First-principles data

Compound	Symmetry	Theory	Remark	Highest optical phonon frequency at Γ [cm⁻¹]
CdPb2O2Cl2	C2/m	r²SCAN+rVV10	without LO-TO splitting	478
Ge2TeSe	R3m	r²SCAN+rVV10	without LO-TO splitting	199
Ga6S7	P3m1	r2SCAN meta-GGA	without LO-TO splitting	450
Lu3Ge2F17	P-1	r2SCAN meta-GGA	without LO-TO splitting	676
Cs2NaGaF6	R-3m	r²SCAN+rVV10	without LO-TO splitting	532
Sr2ICl3	Pn-3m	r²SCAN+rVV10	without LO-TO splitting	179
SnKAs	P63mc	r²SCAN+rVV10	without LO-TO splitting	223
scandium(III) selenide (Sc2Se3)	R-3	DFT (PBEsol)	without LO-TO splitting	312